Task: estimate the r²SCAN result for an O atom (bonded to 2 Ga and 1 Zn; 3.91 Å from the defect) at an O vacancy (charge 0; the missing O was bonded to 1 In and 2 Ga; nearest metals Ga at 1.3 Å, Ga at 1.6 Å, In at 2.2 Å, In at 3.4 Å and Ga at 3.4 Å) in amorphous phase of In-Ga-Zn-O with 1:4:1 cation stoichiometry (remark: such values missed their lab check; a learned potential made the glass; the sign means little, as η is near 1).
Answer: quadrupole coupling C_Q of ¹⁷O 3.85 MHz and field-gradient asymmetry η 0.95

Task: estimate the scalar-relativistic r2SCAN result for the Ba–Os pair (neutral atoms, isolated) (collision treated classically, repulsive wall only, lowest state found, as a function of relative translational energy) (remark: not checked against measurements).
Answer: momentum-transfer cross section (at 100 eV) 5.52 Å², momentum-transfer cross section (at 300 eV) 3.76 Å², momentum-transfer cross section (at 1000 eV) 2.22 Å² and momentum-transfer cross section (at 3000 eV) 1.25 Å²

Task: estimate the r²SCAN result for an O atom (bonded to 2 In and 1 Ga; 3.17 Å from the defect) at interstitial H (charge -1; as a hydroxyl; nearest metals Zn at 2.5 Å, In at 2.5 Å, In at 2.6 Å, Zn at 2.6 Å and In at 3.6 Å) in low-density a-InGaZnO₄ (ρ = 5.24 g/cm³) (remark: not checked against measurements; a learned potential made the glass; metals trap two of the electrons, and in HSE06 such forms are almost never as stable as charge +1; includes a lasting rearrangement of the glass; without the cell's charged background, about 0.2 eV higher per unit of positive charge; with the core hole its sign may differ).
Answer: initial-state O 1s binding-energy shift (relative to its element's mean in the defect-free film) -0.19 eV and initial-state O 1s binding-energy shift (relative to the same atom without the defect) -0.43 eV

Q: What does HISS give for vacant O site near the boundary between non-crystalline Al₂O₃ and non-crystalline InGaZnO₄ (site with 2 In and 2 Zn neighbors in amorphous InGaZnO₄, 6.4 Å away from interface 1, electron chemical potential at the a-InGaZnO₄ VBM, with respect to O₂ molecules) (remark: one site in one model; not checked against measurements)?
A: The formation energy (charge +1) is 0.63 eV and the formation energy (charge 0) is 3.50 eV.

Task: estimate the RPBE-D3//r2SCAN+rVV10 result for amorphous Si₃N₄ with 4.3 NH₂ and 4.3 NH per nm², with adsorbed F₂ (coverage 0.86 per nm², reacted: split into 2 × F (on Si), 1 F-F bond opened) (remark: not checked against measurements; one small patch, and a learned potential made the glass; the surface is metastable, as it has a lower form).
Answer: reactive adsorption energy from the gas (negative if exothermic) -5.04 eV

Task: estimate the HSE06 result for a Si atom (bonded to 4 C at 1.78 to 1.90 Å; bonded to the added C; 5.1 Å into the 4H-SiC from the interface) at interstitial C (charge 0; spin moment 2 μB; 6.4 Å into the 4H-SiC from the interface) in a stack of SiO₂ on (112̄0) 4H-SiC (remark: one small model of the interface).
Answer: intrinsic-atomic-orbital (IAO) charge of Si (ground state) 1.09 e

Q: What does PBEsol on r2SCAN geometries give for In migration by the vacancy mechanism in TiSi2 (Fddd) (on Si's site, paired with a vacancy of Si, axes a < b < c) (remark: not checked against measurements)?
A: The solute-vacancy binding energy (positive if they attract) is 0.45 eV.

Q: What does rev-vdW-DF2 give for AlCpCl adsorbed on Al/Sc-terminated Al3Sc(111) (remark: this method missed its lab check; some starts fell apart, so it may be short-lived)?
A: The formation energy (against Al(s), CH4(g), HCl(g) and H2(g)) is 3.34 eV.

Q: What does rev-vdW-DF2 on r2SCAN+rVV10 geometries give for one Mg atom on free-standing pristine monolayer 1H-MoTe2 (remark: not checked against measurements)?
A: The barrier to pass through the sheet from where it lands is 2.42 eV.

Q: What does r²SCAN give for a cadmium atom occupying a silicon lattice site in α-quartz silica (P3₂21, no. 154) (defect charge of -2) (remark: such values missed their lab check)?
A: The initial-state O 1s binding-energy shift from the perfect crystal (mean over 4 atoms 2.1 Å from the defect's centre) is -3.70 eV, the initial-state O 1s binding-energy shift from the perfect crystal (one atom 3.4 Å from the defect's centre) is -1.68 eV, the initial-state O 1s binding-energy shift from the perfect crystal (mean over 2 atoms 3.5 Å from the defect's centre, the 3rd highest in value of 3 sorts there) is -1.71 eV, the initial-state O 1s binding-energy shift from the perfect crystal (one atom 3.5 Å from the defect's centre, the 2nd highest in value of 3 sorts there) is -1.65 eV, the initial-state O 1s binding-energy shift from the perfect crystal (one atom 3.5 Å from the defect's centre, the highest in value of 3 sorts there) is -1.44 eV and the initial-state O 1s binding-energy shift from the perfect crystal (one atom 3.6 Å from the defect's centre) is -1.40 eV.

Task: estimate the r2SCAN+rVV10 result for one Ru atom adsorbed on the Mo(110) slab with an applied equibiaxial tensile strain of 3%.
Answer: distance to the nearest Mo atom (at its lowest site) 2.37 Å, height above the clean surface's outermost atom (at its lowest site) 1.73 Å, Bader charge (at its lowest site) -0.65 e and magnitude of its Hirshfeld spin moment (at its lowest site) 0.00 μB

Q: What does r2SCAN+rVV10 give for P42/nmc-phase HfO₂ whose cation sites are 12.5% Sc and whose O sites are 3.12% vacant, the vacancies compensating the dopant (in-plane lattice fixed to the polar phase's (001) plane at -2% biaxial strain, most stable orientation of this phase, one Hf₂₈Sc₄O₆₂ special quasirandom structure) (remark: the tetragonal cell is distorted, and is tetragonal only on average)?
A: The volume per cation site is 32.38 Å³ and the mean in-plane stress (positive if tensile) is -4.4 GPa.

Q: What does transition-state theory on optB88-vdW//r2SCAN+rVV10 give for the reaction O-H* + SiMe3(NEt2) → O-SiMe3* + HNEt2 (SiMe3(NEt2) = (diethylamino)trimethylsilane) on a-Al₂O₃ (7.2 OH/nm²) (1.11 nm² surface unit cell, gas-phase pressure of 10 Pa) (remark: r2SCAN+rVV10 missed its lab check on sticking probabilities; one patch of a glass that a learned potential made; the slab has a lower form)?
A: The log10 of the net rate per site in s⁻¹, ignoring competing reactions (150 °C) is -1.2, the log10 of the net rate per site in s⁻¹, ignoring competing reactions (250 °C) is -1.6, the log10 of the net rate per site in s⁻¹, ignoring competing reactions (350 °C) is -2.0 and the log10 of the net rate per site in s⁻¹, ignoring competing reactions (450 °C) is -2.2.

Q: What does r2SCAN+rVV10 give for NbCl5 adsorbed on Si(100)-(2×1), with one Cl on each dimer atom (coverage 0.85 per nm², intact) (remark: not checked against measurements)?
A: The adsorption energy (negative if bound) is -0.40 eV.

Q: What does optB88-vdW//rev-vdW-DF2 give for H transfer from adsorbed cyclo[CH₂CH₂CHCHCH] to the Cu(111) surface to form adsorbed cyclopentadiene (remark: not checked against measurements)?
A: The reaction energy (each species adsorbed separately) is 0.16 eV.

Task: estimate the r²SCAN result for an extra Sb atom in amorphous Ta36Si14N50 (relaxed from the largest voids, mean over sites) (remark: a learned potential made the glass).
Answer: Bader charge of Sb (at the easiest hop's saddle) 0.04 e, Bader volume of Sb (at the easiest hop's saddle) 23.5 Å³, magnetic moment of Sb (at the easiest hop's saddle) 0.0 μB and distance from Sb to its nearest atom (at the easiest hop's saddle) 2.30 Å

Q: What does LDA on r2SCAN+rVV10 geometries give for a shorted capacitor of wurtzite AlN (0001) between Ni(110) electrodes (8 cation planes thick, fcc Ni strained to fit the film, abrupt single-domain model) (remark: the same calculation in HSE06 missed its lab check)?
A: The electron barrier (interface that the polarization points away from) is 2.97 eV, the electron barrier (interface that the polarization points toward) is 2.43 eV, the hole barrier (interface that the polarization points away from) is 1.33 eV and the hole barrier (interface that the polarization points toward) is 1.87 eV.

Q: What does PBEsol ΔSCF on r2SCAN geometries give for a Hf atom (bonded to 7 O at 2.05 to 2.35 Å; 3.1 Å into the amorphous HfO2 from the electrode's outer plane) in a stack of W(110)/amorphous HfO₂/W(110) with an excess of 6.2 O atoms nm⁻² (remark: atoms' shifts narrowly missed their lab check; one small model of the interface; the stack has a lower, rebuilt form; a final state screened by an electron from the metal, up to 1 eV under the poorly screened one; the oxide's binding energies are probably too high)?
A: The difference of the Hf 4f binding energy from that of gaseous HfF4 (the solid's counted from the Fermi level, and the gas's from the vacuum level) is -8.54 eV.

Q: What does rev-vdW-DF2 give for the dissociation of adsorbed W(CH₃) into adsorbed W and adsorbed CH₃ on the Si-terminated (112) surface of tetragonal WSi₂ (remark: the saddle has no imaginary mode on a rigid slab; an earlier saddle may be higher)?
A: The W-C distance in the transition state (breaking bond) is 3.22 Å, the net Bader charge on the adsorbate in the transition state is -0.72 e and the zero-point correction to the forward barrier is 0.04 eV.

Q: What does transition-state theory on r2SCAN+rVV10 give for aniline adsorbed on amorphous Si₂N₂O slab bearing NH₂ (1.7 nm⁻²), OH (3.4 nm⁻²) and NH (3.4 nm⁻²) (simulation cell cross-section 1.18 nm²) (remark: not checked against measurements; one patch of a glass that a learned potential made; the slab has a lower form)?
A: The Arrhenius activation energy of molecular desorption (250 °C) is 0.73 eV, the log10 of the prefactor of molecular desorption in s⁻¹ (250 °C) is 17.2, the log10 of the rate constant of molecular desorption in s⁻¹ (150 °C) is 8.5, the log10 of the rate constant of molecular desorption in s⁻¹ (250 °C) is 10.2, the log10 of the rate constant of molecular desorption in s⁻¹ (350 °C) is 11.3 and the log10 of the rate constant of molecular desorption in s⁻¹ (450 °C) is 12.1.

Q: What does ωB97M-V//ωB97X-D3(BJ) give for the electron-impact fragmentation of SnCl₄(OH₂) gas into the cation SnCl₃(OH₂)⁺ and the atomic anion Cl⁻ (remark: not checked against measurements)?
A: The thermochemical threshold energy at 0 K is 7.24 eV.

Q: What does r2SCAN on HSE06 geometries give for interstitial Ni in 4H-SiC (P63mc) (4H polytype, charge +2, spin 1, about C3v symmetry, nucleus: Si with 4 C at 1.85 to 1.94 Å and 1 Ni at 2.56 Å, 2.56 Å from the atom with the most spin, mean of 3 alike) (remark: the isotropic part lacks core polarization)?
A: The isotropic ²⁹Si hyperfine coupling a is -3.75 MHz and the axial ²⁹Si hyperfine coupling b (A∥ = a + 2b) is -0.94 MHz.

Q: What does rev-vdW-DF2 give for CH3CH(CH3)NCHCH adsorbed on Ni/Si-terminated NiSi(111)?
A: The net Bader charge on the adsorbate is -1.44 e, the work function change on adsorption (one adsorbate per 1.16 nm²) is -1.03 eV and the highest harmonic wavenumber of the adsorbate is 3028 cm-1.

Q: What does LAK on r2SCAN geometries give for an O atom (bonded to 3 Ga and 1 Zn; 3.31 Å from the defect) at an O vacancy holding one H (charge -1; as H on metal; the missing O was bonded to 2 Ga and 1 Zn; nearest metals Ga at 1.2 Å, Ga at 1.8 Å, Zn at 2.5 Å, Ga at 3.3 Å and Ga at 3.3 Å) in amorphous GaZnO_x (Ga/Zn = 5/1) (remark: such values missed their lab check; a learned potential made the glass; metals trap two of the electrons, and in HSE06 such forms are almost never as stable as charge +1)?
A: The quadrupole coupling C_Q of ¹⁷O is 2.65 MHz.